Simulation summary

[r²SCAN] orthorhombic ScAgZrS4 (#74): volume = 22 Å3/atom
[B3LYP] Mg4Zn4SeTe7 (Pmm2): θ_D^el = 218.2 K
[GGA-PBEsol] BaSrAl2 (Cmcm), (100) surface, 9.0 Å film: work function = 3.0 eV
[r²SCAN] orthorhombic AuAgCu2 (#47), (1 1 0)-oriented surface, thickness t = 4.4 Å: work function = 4.9 eV
[HISS] BaPtZn (P-6m2), (11-20) surface, 17.5 Å film (remark: doubtful: it includes the strain energy of another functional's geometry): surface formation energy = 0.7 J m-2
[mBEEF] tetragonal TaCuZn2 (#99), (1 1 0)-oriented surface, thickness t = 7.9 Å: electronic DOS in a window of about ±0.2 eV centered on the Fermi energy = 0.533 states/eV per atom
[PBEsol+D3(BJ)] GaAl2As3 (Cmc21), (110) surface, 12.0 Å film: CBM depth below vacuum = 3.8 eV
[GGA-PBEsol] rhombohedral LiCrSe2 (#166), (11-20)-oriented surface, thickness t = 3.7 Å: magnetic moment = 0.8 μB/atom